* InAl3P4 in Amm2, at 1.5 GPa: PBEsol (remark: without LO-TO splitting) highest Γ-point phonon frequency 441 cm⁻¹
* Lu₃FeSb in Pm-3m, cubic: r2SCAN (remark: without LO-TO splitting) highest Γ-point phonon frequency 177 cm⁻¹
* In₄GaP₅ in I-4, tetragonal, -4.5% uniaxial deformation along [100], cell otherwise fixed: r2SCAN (remark: without LO-TO splitting) highest Γ-point phonon frequency 379 cm⁻¹
* Rb₂SBr₄I₂ in C2/m, monoclinic: MACE-MPA-0 (machine-learned potential) (remark: without LO-TO splitting) highest Γ-point phonon frequency 250 cm⁻¹
* Zr₂TiN in P6₃/mmc, hexagonal: PBEsol (remark: without LO-TO splitting) highest Γ-point phonon frequency 501 cm⁻¹
* scandium niobate in Pnc2, orthorhombic: HSE06 (remark: without LO-TO splitting) highest Γ-point phonon frequency 863 cm⁻¹
* GaAlSSe₂ in Cc, monoclinic, -4.5% (001) biaxial strain: PBE0-1/3 (remark: without LO-TO splitting) highest Γ-point phonon frequency 511 cm⁻¹
* ZrMnCoGe in F-43m, cubic, +3% (001) biaxial strain, out-of-plane dimension fixed: PBEsol (remark: without LO-TO splitting) highest Γ-point phonon frequency 231 cm⁻¹
* SiBr2Cl in C2/m, at 1.5 GPa: MACE-MPA-0+D3(BJ) (machine-learned potential) (remark: without LO-TO splitting) highest Γ-point phonon frequency 609 cm⁻¹
* SrBeSbH in P3m1, trigonal, -3% axial strain in the [0001] direction: PBEsol (remark: without LO-TO splitting) highest Γ-point phonon frequency 1486 cm⁻¹
* gamma titanium aluminide, -3% uniaxial deformation along [001], cell otherwise fixed: PET-MAD-S 1.6 (machine-learned potential) (remark: without LO-TO splitting) highest Γ-point phonon frequency 353 cm⁻¹
* Fr2MoCuI6 in Fm-3m: HSE06 (remark: not the ground state; without LO-TO splitting) highest Γ-point phonon frequency 170 cm⁻¹